formula, space group, system, theory, remark, result
V_O–N complex (2 N in place of 2 O next to the vacancy) near the a-SiO2/a-InGaZnO4 interface in model 2, -, 2.3 Å into the amorphous InGaZnO4 from interface 1, HISS, one site in one model; the glass itself may hold the carrier; involves a charge at which two N have bonded as N2 or its anion; the defect moves or rebonds away from this site; includes a wider rearrangement of the stack; an unsure charge correction; its depth differs with its charge; the same calculation in HSE06 missed its lab check, +5/0 CTL referenced to the VBM of amorphous InGaZnO4 3.02 eV
CuAu-I ordered In0.5Ga0.5As, -, "Fe_Ga center, net spin 5 μB at charge 0 and 4 μB at charge -1", HISS, "a lower electronic state was found; a real capture probably passes through an excited state; such barriers missed their lab check, and real ones can be far lower", "Marcus electron-capture barrier, q = 0 1.62 eV; classical hole trapping barrier from configuration-coordinate potential energy curves, defect charge -1 before capture 0.03 eV; Marcus-theory energy barrier to hole capture, initial charge -1 0.03 eV"
isolated Pt adatom at the B-type step (triangular microfacet) on Os(0001), -, -, RPBE, the same calculation in r2SCAN+rVV10 missed its lab check on barriers, "migration barrier on the upper terrace, by hopping 0.346 eV; Ea for hopping along the step foot 0.653 eV; activation energy for hopping down over the step edge, starting at the upper edge 0.299 eV; step-edge (Ehrlich–Schwoebel) barrier for interlayer hopping, descent saddle minus terrace saddle -0.205 eV"
bare (110)-oriented Mo, -, "band of the symmetric stretch of H bonded to Mo and Si (mixed with the antisymmetric stretch of H bonded to Mo and Si; 2 modes per cell) at the reacting site before the step Cl* + SiH3* → SiH3Cl (earlier: SiH3Cl dissociates at its bond to Cl), 1.1 nm² cell", PBEsol, such values missed their lab check in r2SCAN+rVV10, mean harmonic wavenumber weighted by IR intensity 1546 cm⁻¹
"ZrO2(-111) (monoclinic, clean surface)", -, "C atom (bonded to 2 F and C, and to O of the surface) of intact adsorbed hexafluorobutadiene, coverage 0.75 per nm²", r2SCAN on r2SCAN+rVV10 geometries, "at best metastable, as a reacted form is lower", "Q_Bader of C (ground state) 1.74 e; final-state Bader charge of C, including the core-hole charge 0.67 e; change in adsorbate Bader electron population from the ground state to the core-hole state (overestimates electron transfer) 0.82"
H2SO4-assisted hydrolysis of the Si-O bond of Si(OH)3-OH in aqueous solution, -, "3 further explicit waters, etchant at 1 mol/L, its parts already together, associative path", ωB97M-V/C-PCM//B3LYP-D4, this method missed its lab check; the change with temperature is unreliable, log10 of the reaction rate per bond in 1/s from the Eyring equation at 80 °C with the preassociated etchant complex at 1 M 2.9; log10 of the reaction rate per bond in 1/s from the Eyring equation at 160 °C with the preassociated etchant complex at 1 M 3.0
aqueous etch step in which water breaks the Si-O bond of the Ga-silicate cluster SiF3-OGa(OH)2(H2O) with the aid of H3PO4, -, "3 further explicit waters, etchant at 1 mol/L, associative path", ωB97M-V/SMD//B3LYP-D4, "this method missed its lab check; the vibrations don't confirm a saddle; includes the metal's uptake of water; the metal may hold too few waters; forms with a further bridge, which can be much lower, were left out", "Eel(TS3, Si–O breaking and H transfer) − Eel(separated reactants) -70.4 kJ/mol"
"magnesium and tantalum co-doped GaN, hexagonal BN-like polymorph with planarity enforced, 16.7% and 8.33% of cation sites respectively", -, "stress-free, one quasi-random Ga36Mg8Ta4N48 cell", r2SCAN+rVV10, -, effective coordination number (ECN) of N 4.0; mean bond length of nitrogen atoms 1.996 angstrom
wurtzite ZnO, -, "V_O–In_Zn pair, net spin 1 μB at charge +2 and 0 μB at charge +1", r2SCAN, one charge is never the lowest (negative U); the pair isn't bound at some charges; one charge would lose its carrier to a band; this method missed its lab check, trap level Et − Ev (2+/+) -0.27 eV; trap depth Ec − Et (2+/+) 1.53 eV
chd adsorbed on Rh(111) precovered with 1.9 (MeCp) per nm², -, "1.57 nm² cell, chd: 1,3-cyclohexadiene", optB88-vdW//rev-vdW-DF2, the same calculation in rev-vdW-DF2 missed its lab check on clean surfaces; the clean surface's cell may differ in width, change in adsorption energy relative to the clean surface (positive = weaker binding) 0.19 eV
anatase TiO2, -, "N_O center, net spin 1 μB at charge +2 and 0 μB at charge +1, in a metastable form at charge +1", HSE06, one charge is never the lowest (negative U); it has rearranged away from the named sites; a lower electronic state was found; such energies were too low in their lab check, E_abs for electron photoemission to the conduction band from q = +1 (vertical) 2.17 eV
tetragonal TiSrO3, "I4/mcm, No. 140", "Ru_Ti center, net spin 2 μB at charge 0 and 1 μB at charge -1", DD-r2SCAN, "the carrier changes its orbital on the way; depends on the cell's size; may include a distortion of the host itself; such barriers missed their lab check, and real ones can be far lower", "Marcus electron-capture barrier, q = 0 0.04 eV; Marcus-theory energy barrier to hole capture, initial charge -1 0.94 eV"
"aqueous Si(OSiH3)F2-OSiH3 + OH⁻ reaction (Si–O cleavage, SiO2 cluster model)", -, "1 further explicit water, etchant at 1 mol/L, associative path", r2SCAN-D4/SMD//B3LYP-D4, this method missed its lab check; the change with temperature is unreliable; with so few waters the barrier may be far off, log10 of the Eyring rate constant per bond (s⁻¹) at 80 °C and 1 M etchant 4.0
[CoI(H2O)5]+ + I- = [CoI2(H2O)4] + H2O (aqueous), -, -, LC-ωPBE-D3(BJ)/SMD//B3LYP-D4 with no outer waters, the same calculation in ωB97M-V/SMD missed its lab check; the method's mean absolute error on like measurements is 10.4 log units, log10 of the association constant at 25 °C 2.0
(110) ZnF2 with one additional ZnF2 unit, -, "ligand transfer F* + Hhfac → hfac* + HF, which hands hfac to the added Zn atom (originally bonded to 5 F), 1.65 nm² cell", r2SCAN+rVV10, this method missed its lab check on barriers, E(TS) − E(adsorbed state) 0.68 eV; saddle-point energy relative to the separated reactants -0.84 eV; transition-state energy relative to the adsorbed products 0.51 eV
cubic GaAs, -, "N_As–Ga_As pair, charge +1, spin 1/2, about C1 symmetry, nucleus: As with 4 Ga at 2.44 to 2.46 Å, 4.06 Å from the atom with the most spin", r2SCAN on HSE06 geometries, "rough, as it's sensitive to the k-mesh", CQ(⁷⁵As) 7.21 MHz
amorphous In-Zn oxide (In:Zn = 2:1), -, "O atom (bonded to 2 In and 2 Zn; 2.72 Å from the defect) at an O vacancy (charge +2; the missing O was bonded to 3 In; nearest metals In at 2.4 Å, In at 2.5 Å, Zn at 2.8 Å, In at 3.2 Å and In at 3.4 Å)", HSE06 on r2SCAN geometries, such values missed their lab check; a learned potential made the glass, ¹⁷O quadrupole coupling C_Q (eQV_zz/h) 4.04 MHz
"Si-O scission by HF with H3PO4 (aqueous, SiO2 modeled as the cluster Si(OSiH3)(OH)2-OH)", -, "3 further explicit waters, etchant at 1 mol/L, its parts already together, associative path", ωB97M-V/C-PCM//B3LYP-D4, this method missed its lab check, "relative Gibbs energy of the post-reaction complex (25 °C, separated reactants as zero) 14.1 kJ/mol"
β-Si3N4(0001) with 6.0 NH2 and 6.0 NH per nm², -, "reaction N-WCl4* + NH3 + NH3 → N-WCl3(NH2)* + NH3·HCl (co-reactant's ligand exchange; following N-H* + WCl5 → N-WCl4* + HCl; the grafted W is bonded to one N of the surface; one surface proton has also moved), 1.50 nm² cell", r2SCAN+rVV10, -, "ZPE correction to the activation barrier, relative to the adsorbed state -0.01 eV; ZPE correction to the apparent activation barrier, measured from the separated reactants 0.19 eV; zero-point correction to the co-adsorption energy of both molecules before reaction 0.20 eV"
WSi2, "I4/mmm, No. 139", "free-standing (110) slab, 1.14 nm thick,, 5 atomic layers, with 5.6 Cl atoms/nm² adsorbed in an ordered layer on the top face, 300 K, current along [1-10]", RPBE on rescaled r2SCAN geometries, not checked against measurements, ballistic conductance per unit width at E − EF = -0.2 eV 5.24 G₀/nm; ballistic conductance per unit width at E − EF = -0.1 eV 5.81 G₀/nm; ballistic conductance per unit width at E − EF = +0.1 eV 5.75 G₀/nm; ballistic conductance per unit width at E − EF = +0.2 eV 6.15 G₀/nm
diamond cubic Si, Fd-3m, "C on Si's site next to Te on Si's site, charge +1, spin 1/2, about C3v symmetry, nucleus: C with 3 Si at 1.92 Å, part of the defect and with the most spin", r2SCAN on HSE06 geometries, "sensitive to the k-mesh; rough, as it's sensitive to the k-mesh; in a test radical the isotropic part was over 25% off the all-electron value", ¹³C isotropic hyperfine parameter a_iso 132 MHz; dipolar ¹³C hyperfine coupling constant T (A∥ = a_iso + 2T) 53.9 MHz
4H-SiC, P63mc, "Ge on Si's site next to a vacancy of C, 4H polytype, charge 0, on the C site with 4 Si at 1.89 Å and the Si site with 4 C at 1.89 to 1.90 Å, atom: Ge with 3 C at 1.96 to 2.10 Å, part of the defect", r2SCAN ΔSCF, such values missed their lab check, "Ge 2p core-level binding energy shift relative to substitutional Ge on the Si site in charge state 0 -0.47 eV; initial-state term of ΔEB(Ge 2p) (reference: Ge on the Si site, defect charge 0) -0.11 eV; core-hole screening contribution to the Ge 2p binding-energy shift with respect to substitutional Ge_Si with charge 0 -0.36 eV"
(2×1)-reconstructed Si0.5Ge0.5(100) surface with each dimer atom terminated by one fluorine atom, -, "etch step (*Si)SiF3 + *Ge-F → *Si-*Ge + SiF4(g), where the two that stay were already bonded before the step (SiF4 leaving, with a neighbour's F; once the site has reacted with 2 F2), at the Si that starts bonded to F at 1.56, F at 1.58, F at 1.60 and Si at 2.33 Å, whose 2.33 Å bond breaks, 1.22 nm² cell", r2SCAN+rVV10, this method missed its lab check on desorption; includes a rearrangement after desorption; may include the relief of strain in an etched pit; one random arrangement of the alloy, desorption energy of the gas-phase product -0.11 eV
zinc-blende GaP, F-43m, "O on P's site next to Si on Ga's site, charge 0, Cs symmetry", RPBE at r2SCAN's lattice, -, defect bond length d_Si-O from a single-k-point calculation in the 64-site supercell 1.642 angstrom